{"formula": "hydroxylated α-Al₂O₃(0001) slab carrying 15.3 bridging OH groups per square nanometer of surface", "case": "V atom (in C6H14O3V; bonded to 3 O, and to O of the surface) of the adsorbed product of the step O-H* + VO(OiPr)3 → O-VO(OiPr)2* + iPrOH, θ = 0.73 nm⁻²", "xc": "r²SCAN ΔSCF on r²SCAN+rVV10 geometries", "remark": "not checked against measurements; the product may have lower forms; less sure, as electrons probably drifted into a level that the hole pulls down; less sure for a transition metal in a compound", "core-level V 2p3/2 binding-energy shift (relative to V bonded to 4 O in gaseous VO(OiPr)3) [eV]": -1.10, "final-state (screening) part of the V 2p3/2 shift (relative to V bonded to 4 O in gaseous VO(OiPr)3) [eV]": -1.07}